* BaInAu2Zn [I-4m2]: MACE-MPA-0 (machine-learned potential) B_0 48 GPa
* Pt3STeSe4 [P1]: rVV10 B_0 54 GPa
* BaSrCa2Bi2O [I4mm]: vdW-DF3-opt2 B_0 41 GPa
* MgLaZn2In [I-4m2]: GGA-PBEsol B_0 65 GPa
* LaZrAs [P4/nmm]: HSE06 hybrid DFT B_0 83 GPa
* W2Mo2GeSi7 [P4mm]: PET-MAD-S 1.6 (machine-learned potential) B_0 192 GPa
* SrLaAg2Sn2 [P-3m1]: GGA-PBEsol B_0 51 GPa
* Rb3OI [Pm-3m]: N12 B_0 16 GPa
* LiBeP [P-6m2]: PET-MAD-S 1.6 (machine-learned potential) B_0 61 GPa
* BaB2SiO6 [R-3]: GGA-PBEsol B_0 129 GPa
* BaCaPF [P4/nmm]: SevenNet-l3i5+D3(BJ) (machine-learned potential) B_0 36 GPa
* FeIn3 [P42/mnm]: HSE06 hybrid DFT (remark: doubtful: a missing or small moment may come from starting with too little spin, or none) B_0 88 GPa
* CsRbLi2Cl4 [Amm2]: PET-OMat-S (machine-learned potential) B_0 17 GPa
* FeZn2Cu [P4/mmm]: HSE06 hybrid DFT B_0 108 GPa
* MgLaNO [Pmc21]: HSE06 hybrid DFT B_0 93 GPa
* ZnNi2Sb [Fm-3m]: GGA-PBEsol B_0 150 GPa